Calculated properties

Crystal & Functional & Remark & W$_{sep}$ [J/m²] \\
\hline
TaS$_2$ (0001)/CdO (100) interface & r2SCAN+rVV10 & this method failed a lab check: work of separation & 0.600 \\